- MgZr3Co2 [P4/mmm], (110) surface, 8.6 Å film: PBEsol net magnetization 0.0 Bohr magnetons per atom
- Ag2CuSnSe4(100) [I-4], 8.8 Å slab: HSEsol (remark: doubtful: it includes the strain energy of another functional's geometry) surface energy per unit area 0.5 J/m^2
- In8P7As [Amm2], neutral antisite arsenic on the indium sublattice (site 1 of 6), cell size N_atoms = 32: r2SCAN average outward movement of the atoms coordinating the defect site -0.010 Å, max. displacement of host atoms 0.016 Å
- EuAgSeF(100) [P4/nmm], 10.2 Å slab: PBEsol surface energy per unit area 0.8 J/m^2
- Ba2Cu3Se2O2 [I4/mmm]: vdW-DF2 (remark: doubtful: it includes the strain energy of another functional's geometry) formation enthalpy -1.3 eV/atom
- aluminium arsenate(100) [Cmmm], 6.0 Å slab: HSE12 ionization potential (IP) 9.4 eV
- CdPbS2 [P4/mmm]: SCAN+rVV10 calculated Eg 0.0 eV
- Mg6Sn5Bi [C2/m], neutral vacancy on the tin sublattice (site 1 of 3), 24-atom supercell, elemental reference states: PBEsol energy of formation 0.8 eV
- CrPd9Ag2 [P4/mmm], molybdenum dopant on a chromium site, 1 of 4 replaced: PBEsol (remark: not the ground state; doubtful) DOS within ~0.4 eV of EF 1.080 states/eV per atom, spin polarization around the Fermi energy 16.31 %, cell spin magnetic moment 9.077 μ_B, highest spin moment of any atom 2.814 μ_B
- MgAgCu2, (100) thin film, film thickness ca. 10 Å, Miller indices {110} in the underlying tetragonal lattice, Au substitution at the outermost Ag positions: r2SCAN work function Φ 4.0 eV
- CrCoPt2 [P4/mmm], neutral antisite cobalt on the platinum sublattice, 32-atom supercell, elemental reference states: PBEsol (remark: doubtful) energy of formation 0.5 eV
- BaPt2In(10-10) [P63/mmc], 8.0 Å slab: PBEsol (remark: doubtful) DOS within ~0.2 eV of EF 0.627 states/eV per atom